monoclinic SrSeO4 (strontium selenate) [P2_1/c]
functional: r²SCAN
density: 4.38 g/cm³
signed distance to the hull of all other phases (positive above): -141 meV per atom
cohesive energy: 4.47 eV per atom
measured: density 4.25 g/cm³

Pa3Ge [Pm-3m]
functional: r²SCAN
density: 14.19 g/cm³
signed distance to the hull of all other phases (positive above): 21 meV per atom
cohesive energy: 6.07 eV per atom
D(EF): 1.87 per eV per atom

monoclinic Ba8AgGa2 [C2/m]
functional: r²SCAN+rVV10
density: 4.73 g/cm³
signed distance to the hull of all other phases (positive above): 7 meV per atom
cohesive energy: 2.68 eV per atom
D(EF): 0.57 per eV per atom

painite (CaAl9ZrO15(BO3))
functional: r²SCAN
density: 4.01 g/cm³
signed distance to the hull of all other phases (positive above): -11 meV per atom
cohesive energy: 6.57 eV per atom
measured: density 4.01 g/cm³ (painite, from specific gravity)

alpha-calcium pentafluoroaluminate [C2/c]
functional: r²SCAN+rVV10
density: 2.98 g/cm³
signed distance to the hull of all other phases (positive above): 15 meV per atom
cohesive energy: 5.54 eV per atom

Li2B2S5 [Cmcm]
functional: r²SCAN
density: 1.82 g/cm³
signed distance to the hull of all other phases (positive above): 5 meV per atom
cohesive energy: 4.18 eV per atom

tetragonal ErRh2CuB [P4/mmm]
functional: r²SCAN
density: 10.52 g/cm³
D(EF): 0.288 per eV per atom

monoclinic Pt7Ag4 [C2/m]
functional: r²SCAN
density: 17.10 g/cm³
signed distance to the hull of all other phases (positive above): 26 meV per atom
cohesive energy: 4.69 eV per atom
D(EF): 0.74 per eV per atom

cubic HgCd3Se4 [P-43m]
functional: r²SCAN+rVV10
density: 6.21 g/cm³
signed distance to the hull of all other phases (positive above): 9 meV per atom
cohesive energy: 2.54 eV per atom

trigonal Pr2O2S (praseodymium oxysulfide) [P-3m1]
functional: r²SCAN+rVV10
density: 6.04 g/cm³
signed distance to the hull of all other phases (positive above): -127 meV per atom
measured: density 6.21 g/cm³ (293 K)

Bi4Te3S3 [R3m]
functional: rev-vdW-DF2
density: 7.21 g/cm³
signed distance to the hull of all other phases (positive above): 10 meV per atom

hexagonal U2Co3Ge [P6_3/mmc]
functional: r²SCAN
density: 13.80 g/cm³
signed distance to the hull of all other phases (positive above): -17 meV per atom
cohesive energy: 5.10 eV per atom
D(EF): 0.99 per eV per atom

hexagonal InGaO3 [P63/mmc]
functional: r²SCAN
density: 6.71 g/cm³
signed distance to the hull of all other phases (positive above): -2 meV per atom
cohesive energy: 4.72 eV per atom

rhombohedral Ta2Mo2O11 [R-3m]
functional: r²SCAN+rVV10
density: 5.30 g/cm³
signed distance to the hull of all other phases (positive above): 16 meV per atom
cohesive energy: 6.56 eV per atom

trigonal HfS2 (hafnium disulfide) [P-3m1]
functional: r²SCAN
density: 5.70 g/cm³
signed distance to the hull of all other phases (positive above): -96 meV per atom
cohesive energy: 5.89 eV per atom
measured: density 6.03 g/cm³ (hexagonal, theoretical density)

monoclinic Ca3Al2P4 [C2/c]
functional: r²SCAN
density: 2.48 g/cm³
signed distance to the hull of all other phases (positive above): -35 meV per atom
cohesive energy: 4.20 eV per atom
measured: density 2.474 g/cm³ (monoclinic, 200 K, calculated from X-ray cell)

monoclinic VS3 [P2_1/m]
functional: r²SCAN+rVV10
density: 3.43 g/cm³
signed distance to the hull of all other phases (positive above): 23 meV per atom
cohesive energy: 4.33 eV per atom

trigonal Gd3AsS2 [P-3m1]
functional: r²SCAN+rVV10
density: 7.42 g/cm³
signed distance to the hull of all other phases (positive above): 7 meV per atom
cohesive energy: 5.82 eV per atom
D(EF): 0.37 per eV per atom

trigonal TmAgTe2 [P3m1]
functional: r²SCAN
density: 7.08 g/cm³
signed distance to the hull of all other phases (positive above): 25 meV per atom
measured: density 7.93 g/cm³ (trigonal, CuScS2 type, X-ray)

orthorhombic Rb2AgTaTe4 [Fddd]
functional: r²SCAN+rVV10
density: 5.32 g/cm³
cohesive energy: 3.63 eV per atom

monoclinic sodium nickel oxide
functional: r²SCAN+U
density: 4.80 g/cm³
signed distance to the hull of all other phases (positive above): -28 meV per atom
measured: density 4.72 g/cm³ (monoclinic low-temperature form)

monoclinic Sr5P8 [C2/m]
functional: r²SCAN+rVV10
density: 3.42 g/cm³
signed distance to the hull of all other phases (positive above): 5 meV per atom
cohesive energy: 4.00 eV per atom

cubic Ba2YTaO6 (barium yttrium tantalate) [Fm-3m]
functional: r²SCAN
density: 7.03 g/cm³
signed distance to the hull of all other phases (positive above): -84 meV per atom
cohesive energy: 6.80 eV per atom

W7Al [Im-3m]
functional: r²SCAN
density: 17.36 g/cm³
cohesive energy: 7.33 eV per atom
D(EF): 0.847 per eV per atom

monoclinic Mn4FeGe [C2/m]
functional: r²SCAN
density: 7.19 g/cm³
signed distance to the hull of all other phases (positive above): 30 meV per atom
cohesive energy: 3.66 eV per atom
D(EF): 0.55 per eV per atom

cubic Rb2KFeF6 [Fm-3m]
functional: r²SCAN+U
density: 3.61 g/cm³
signed distance to the hull of all other phases (positive above): -16 meV per atom

rhombohedral Bi3InSe6 [R3m]
functional: r²SCAN+rVV10
density: 7.18 g/cm³
signed distance to the hull of all other phases (positive above): 4 meV per atom
cohesive energy: 3.14 eV per atom

tetragonal Nb3S2 [I4/mmm]
functional: r²SCAN
density: 6.28 g/cm³
signed distance to the hull of all other phases (positive above): 67 meV per atom
cohesive energy: 5.89 eV per atom
D(EF): 0.35 per eV per atom

rhombohedral ZnAlAsSe [R3m]
functional: r²SCAN+rVV10
density: 4.53 g/cm³
signed distance to the hull of all other phases (positive above): 1 meV per atom
cohesive energy: 3.51 eV per atom

SnF4 [I4/mmm]
functional: optB86b-vdW
density: 4.83 g/cm³
signed distance to the hull of all other phases (positive above): -449 meV per atom
measured: density 4.78 g/cm³ (tetragonal)

hexagonal Sr2CuGa3 [P6/mmm]
functional: r²SCAN
density: 4.96 g/cm³
cohesive energy: 3.09 eV per atom
D(EF): 0.672 per eV per atom

rhombohedral CaGeSe2 [R-3m]
functional: r²SCAN+rVV10
density: 4.63 g/cm³
signed distance to the hull of all other phases (positive above): 111 meV per atom
cohesive energy: 4.09 eV per atom